First-principles data

Ga7N2P2As3 (R3m), +1.5% biaxial strain in the (0001) plane, other dimensions held / DFT-HSE06 / energy relative to the unstrained cell 5.473 meV/atom / mean in-plane stress, positive in tension 2.983 GPa
Ni7Ge (Fm-3m), +2.4% biaxial strain in the (001) plane / PET-OMat-S (machine-learned potential) / energy relative to the unstrained cell 6.634 meV/atom / mean in-plane stress, positive in tension 3.721 GPa
TiSi4TaC6 (P3m1), +2.4% biaxial strain in the (10-10) plane / r2SCAN+SOC / energy relative to the unstrained cell 18.37 meV/atom / mean in-plane stress, positive in tension 10.38 GPa
hcp Al, +1.2% shear strain between [1-100] and [0001] / PET-OMAD-S (machine-learned potential) / energy relative to the unstrained cell 0.113 meV/atom / shear stress 0.167 GPa
ScInS2 (R-3m), -1% biaxial strain in the (0001) plane / DFT-r2SCAN / energy relative to the unstrained cell 1.761 meV/atom / mean in-plane stress, positive in tension -1.152 GPa
CdBe7S5Se3 (P3m1), +1% biaxial strain in the (0001) plane / DFT-PBEsol / energy relative to the unstrained cell 1.812 meV/atom / mean in-plane stress, positive in tension 1.751 GPa
ordered In0.75Ga0.25P0.25Sb0.75 (Pm), +4.5% shear strain between [001] and [010] / DFT-HSE06 / energy relative to the unstrained cell 5.906 meV/atom / shear stress 1.320 GPa
YAgSeS (P3m1), -0.5% biaxial strain in the (0001) plane / MS-B86bl / energy relative to the unstrained cell 0.466 meV/atom / mean in-plane stress, positive in tension -0.505 GPa